compound; symmetry; functional; remark; magnetic moment [μB/atom]
rock-salt BaTe; Fm-3m; HSE; -; 0.00
FeScSi2; Pbam, #55; r²SCAN; -; 0.00
L12 Pt3Zr; -; r²SCAN; -; 0.00
Rb4Hf2B7N7F12; P-3; r²SCAN; -; 0.00
BeMgSi2P4; P21, #4; HSE; -; 0.00
Au4PtBa; P6/mmm, #191; r²SCAN; -; 0.00
FeCoCa2O5; Ima2, #46; r²SCAN; -; 0.00
inverse Heusler CoMn2Si; -; r²SCAN; -; 0.75
W3Ni2CaBa6O18; P-3m1, #164; r²SCAN; -; 0.00
La2MgS4; Fd-3m; HSE; -; 0.00
κ-Mo4Hf9P; -; r²SCAN; -; 0.00
InSc2Au2AgO6; C2/m, #12; HSEsol; -; 0.00
PtSi; I4/mcm, #140; r²SCAN; -; 0.00
TaZnEuLaO6; Pc, #7; r²SCAN; the magnetic order is undecided; 0.70
InGaN2; C2; r²SCAN; -; 0.00
NbNaSb; P4/nmm, #129; r²SCAN+rVV10; -; 0.00
Sc2TaC2Br; P-3m1; r²SCAN; -; 0.00
Fe3LaBa2O8; P4/mmm, #123; r²SCAN; -; 0.00
fluorite CaF2; -; r²SCAN; -; 0.00
LiScU2O4Cl8; C2/m; r²SCAN+rVV10; -; 0.00
Ti8Hf4Pd3AgS24; P-31m, #162; r²SCAN; -; 0.00
GaCu3Pt4; I4/mmm, #139; r²SCAN; -; 0.00
AgSr2AsI2; P63/mmc, #194; r²SCANh; -; 0.00
Re2WNb; Fm-3m, #225; r²SCAN; -; 0.00
Hf4Te5; Pmmn; r²SCAN+rVV10; -; 0.00
TiGe2Si9N16; Pm, #6; r²SCAN; -; 0.00
Sr2Li3SbO6; Fddd, #70; r²SCAN; -; 0.00
AgYS2; Pnma, #62; r²SCAN; -; 0.00
VTaO5; Pnma, #62; r²SCAN+U+rVV10; -; 0.00
Nb7Co6Au8Sn7; Amm2; r²SCAN+rVV10; -; 0.00
Si27O52; C2, #5; r²SCAN; -; 0.00
AlInSi2Se6; P4/mbm, #127; r²SCAN+rVV10; -; 0.00